{"compound": "alpha-cristobalite SiO2 (101) surface, single silanol coverage 4.9 /nm²", "system": "reaction O-SiHMe2* + O3 → O-SiHMe(OOOMe)* (oxidant's insertion; following O-H* + SiH2Me2 → O-SiHMe2* + H2; the grafted Si is bonded to one O of the surface), 1.63 nm² supercell", "method": "transition-state theory on HSE06-D3(BJ)//r²SCAN+rVV10", "remark": "not checked against measurements; a lower path may exist; a spin crossing wasn't calculated; one determinant describes ozone poorly; other bonds change too", "log10 of the gas-surface reaction rate in s⁻¹ per free site at a reactant gas pressure of 1 Torr and 100 °C": -10.4, "log10 of the gas-surface reaction rate in s⁻¹ per free site at a reactant gas pressure of 1 Torr and 200 °C": -7.8, "log10 of the gas-surface reaction rate in s⁻¹ per free site at a reactant gas pressure of 1 Torr and 300 °C": -6.0, "log10 of the gas-surface reaction rate in s⁻¹ per free site at a reactant gas pressure of 1 Torr and 400 °C": -4.8, "log10 of the rate coefficient in s⁻¹ for crossing the barrier out of the adsorbed state at 100 °C": -3.4, "log10 of the rate coefficient in s⁻¹ for crossing the barrier out of the adsorbed state at 200 °C": -0.2}